DFT results

With DFT-PBEsol, we obtain for AgPd2Sn (space group R3m, No. 160) a calculated density of 11.10 g/cc, a mean nearest-neighbour distance of 2.721 Å, a unit-cell edge length a of 4.518 Å, a lattice parameter c of 22.31 Å and an average distance from the Pd site to its first coordination shell of 2.918 Å.
Calculations on Sc5InAlN7 (space group Cm, No. 8) (-2.4% biaxial strain parallel to (001)) with DFT-r2SCAN yield a maximum first-shell Al–neighbour separation r_max of 2.142 Å and an εzz (z normal to the (001) plane) of 1.237 %.
Calculations on K4CdAs2 (space group R-3m, No. 166) with DFT-r2SCAN (remark: without LO-TO splitting) yield a top zone-centre optical mode of 258 1/cm.
Calculations on Ag2ZnSiSe4 (space group I-4, No. 82) with DFT-r2SCAN yield a calculated density of 5.378 g/cc, a mean nearest-neighbour distance of 2.404 Å, a unit-cell edge length a of 5.979 Å, a lattice parameter c of 10.80 Å and an average Ag-site bond length (4 nearest neighbors) of 2.661 Å.